{"compound": "Hacac/Cu(111) adsorption system", "system": "Hacac: acetylacetone (enol)", "method": "optB88-vdW//rev-vdW-DF2", "remark": "the same calculation in rev-vdW-DF2 missed its lab check", "adsorption energy (negative values indicate binding) [eV]": -0.73, "formation energy (gas-phase references: CH4, H2O, H2) [eV]": 4.50}
{"compound": "SiH2Cl2 on GaN(0001), top Ga atoms three-quarters NH2-terminated and one-quarter NH3-terminated", "system": "non-dissociative adsorption, θ = 0.95 nm⁻²", "method": "ωB97M-V//r2SCAN+rVV10", "remark": "not checked against measurements; the slab has an unscreened polarization field", "E_ads (negative for stable adsorption) [eV]": -0.42}